neodymium orthoferrite (NdFeO₃)
functional: UppASD on a fit to orders in HSE06
AFM transition temperature T_N (as used in spin dynamics): 744 K
highest magnon frequency at 300 K: 16.9 THz
linewidth of the highest spin-wave mode at T = 300 K: 1.2 THz

SrFeSbO₅ (C2/c)
functional: UppASD on a fit to orders in HSE06
AFM transition temperature T_N (as used in spin dynamics): 58 K